DFT results

DFT (r2SCAN) predicts that Ba2LaMg3 [P63/mmc, no. 194] has a formation energy of 0.00 eV/atom. r²SCAN+U predicts that Sr2NiRhO6 [I4/m] has a largest atomic moment of 1.73 μB. DFT (r2SCAN) predicts that L21 CuAuZn2 has a density of 11.49 g/cm³, an energy above competing phases of 14 meV/atom, a cohesive energy of 2.72 eV/atom and a states at Fermi level of 0.23 per eV per atom. DFT (r2SCAN) predicts that LiMgAlF6 [P42nm, no. 102] has a formation energy of -3.72 eV/atom. r²SCAN+rVV10 predicts that BaCu6As2 [P4/mmm, no. 123] has a density of 7.42 g/cm³, an energy above competing phases of 18 meV/atom, a cohesive energy of 4.02 eV/atom and a states at Fermi level of 0.33 per eV per atom. DD-RSH-CAM with spin-orbit coupling predicts that indium sulfide bromide [P21/m, no. 11] has a theoretical band gap of 3.70 eV. diffusion Monte Carlo on cohesion (with LDA's fixed nodes, against r²SCAN+rVV10) gives vacancy-ordered double perovskite rubidium hexabromotellurate a correction by diffusion Monte Carlo to the cohesive energy of -0.14 eV per atom. hybrid DFT (HSE06) predicts that Cs4CdSb2Cl12 [R-3m] has a theoretical band gap of 3.25 eV. DFT (r2SCAN) predicts that YMg2B6 [Pmma, no. 51] has a formation energy of -0.37 eV/atom. hybrid DFT (HSE06) gives CeSnSe4 [Imm2] a theoretical band gap of 1.26 eV. DFT (r2SCAN) gives CaNiIr [Imma, no. 74] a magnetic moment of 0.07 μB/atom. r²SCAN+rVV10 predicts that FePbAs [P4/nmm, no. 129] has a density of 8.81 g/cm³, a cohesive energy of 3.64 eV/atom and a states at Fermi level of 0.216 per eV per atom.